Simulation summary

Compound	System	Method	Remark	Result
interstitial F in amorphous In-Zn oxide (In:Zn = 2:1)	at a site where it rests at charge -1 as a fluoride ion, with F bonded to Zn at 2.05 Å, In at 2.25 Å, Zn at 2.34 Å, Fermi level at the conduction band minimum, against ½F2	HSE06	a learned potential made the glass; not checked against measurements; one site in one model	energy of formation for charge state -1 -2.85 eV
C on Si's site near the interface of SiO2 on the polar faces of 4H-SiC	0.8 Å into the 4H-SiC from interface 1, the Si face, (0001), of 4H-SiC against SiO2, at a site bonded to 3 C + 1 O, Fermi level at the VBM of 4H-SiC, against graphite and Si	HSE06	one site in one model; not checked against measurements	formation energy for a defect charge of 0 4.80 eV; formation energy for a defect charge of -1 7.81 eV
BN(C(CH3)(NCH3))(CH3) adsorbed on Ru(10-15)	-	rev-vdW-DF2	this method missed its lab check	formation energy referenced to gas-phase BH$_{3}$, NH$_{3}$, CH$_{4}$ and H$_{2}$ -0.03 eV
molecular N$_{2}$ trapped interstitially in an amorphous In/Ga/Zn oxide, In:Ga:Zn = 2:3:1	site beside a cavity, molecular N$_{2}$ when q = 0, no metal–N bond at either end, n-type limit with E$_{F}$ at the CBM, vs. N$_{2}$ gas	HSE06	a learned potential made the glass; not checked against measurements; without dispersion; one site in one model; includes a lasting rearrangement of the glass	energy of formation for charge state 0 1.39 eV
CH$_{2}$CH(C)O/Mo(111) adsorption system	-	r²SCAN+rVV10//rev-vdW-DF2	the same calculation in rev-vdW-DF2 missed its lab check	E$_{form}$ (ref. CH$_{4}$(g), H$_{2}$O(g), H$_{2}$(g)) 1.90 eV
atomic B adsorbate/Ir(111) system	-	r²SCAN+rVV10//rev-vdW-DF2	the same calculation in rev-vdW-DF2 missed its lab check	E$_{form}$ using BH$_{3}$ gas and H$_{2}$ gas as references -1.64 eV
CH$_{3}$CCH$_{2}$/RuAl(100) (Al-terminated)	-	RPBE//rev-vdW-DF2	the same calculation in rev-vdW-DF2 missed its lab check	E$_{form}$ using CH$_{4}$ gas and H$_{2}$ gas as references 3.32 eV
CNH2 adsorbed on Ru/Si-terminated CsCl-type RuSi(110)	-	r²SCAN+rVV10//rev-vdW-DF2	the same calculation in rev-vdW-DF2 missed its lab check	E$_{form}$ (ref. CH$_{4}$(g), NH$_{3}$(g), H$_{2}$(g)) 1.63 eV
O$_{2}$ interstitial in amorphous InGaZnO$_{4}$ with a low mass density of 5.24 g cm⁻³	void-adjacent site where it sits as triplet O$_{2}$ in charge state 0, neither O bonded to a metal, E$_{F}$ at the CBM, relative to O$_{2}$ gas	DD-PBE0	a learned potential made the glass; not checked against measurements, and a related check on crystals missed; without dispersion; one site in one model	energy of formation for charge state 0 -0.02 eV
CH$_{3}$CH(CH$_{3}$)NC(CH$_{3}$)NC(CH)CH$_{3}$ adsorbed on NiAl(110) exposing both Al and Ni atoms	-	RPBE//rev-vdW-DF2	the same calculation in rev-vdW-DF2 missed its lab check	E$_{form}$ (ref. CH$_{4}$(g), NH$_{3}$(g), H$_{2}$(g)) 9.96 eV
NiF adsorbed on NiSi(111) exposing both Ni and Si atoms	-	r²SCAN+rVV10//rev-vdW-DF2	the same calculation in rev-vdW-DF2 missed its lab check; a bond is so stretched that an adsorbate may be little more than its pieces; some starts fell apart, so it may be short-lived	formation energy relative to Ni(s), HF(g) and H$_{2}$(g) -1.38 eV
O vacancy occupied by a single H atom in amorphous In-Ga-Zn-O (In:Ga:Zn = 10:1:1)	averaged over sites, Fermi level at E$_{C}$, chemical potentials from ½O$_{2}$ and ½H$_{2}$	HSE06	a learned potential made the glass; not checked against measurements; some of its traps are shallow in r2SCAN, and may ionise in a larger cell	energy of formation for charge state -1 4.87 eV
Rh(111) with adsorbed cyclo-CCH(O)CH$_{2}$CH$_{2}$CCHCH$_{2}$CH$_{2}$	-	RPBE//rev-vdW-DF2	the same calculation in rev-vdW-DF2 missed its lab check	E$_{form}$ (ref. H$_{2}$O(g), CH$_{4}$(g), H$_{2}$(g)) 10.69 eV
CH$_{3}$C(CH$_{3}$)N/Co(0001) adsorption system	-	optB88-vdW//rev-vdW-DF2	the same calculation in rev-vdW-DF2 missed its lab check	E$_{form}$ (ref. CH$_{4}$(g), NH$_{3}$(g), H$_{2}$(g)) 1.65 eV
CH$_{2}$NH$_{2}$ on Si-terminated TiSi(210) (b < c < a setting)	-	r²SCAN+rVV10//rev-vdW-DF2	the same calculation in rev-vdW-DF2 missed its lab check	E$_{form}$ (ref. CH$_{4}$(g), NH$_{3}$(g), H$_{2}$(g)) 0.59 eV
H adsorbed on the Si-terminated (112) surface of tetragonal MoSi$_{2}$ with 14.5 preadsorbed O atoms per nm²	surface cell area 1.24 nm²	rev-vdW-DF2	this method missed its lab check on clean surfaces; the surface itself rearranges; the layer has a lower arrangement that the search missed; may include a further rebuilding of the surface	formation energy relative to H$_{2}$(g) -0.59 eV; weakening of adsorption relative to the clean surface (positive if weaker) -0.07 eV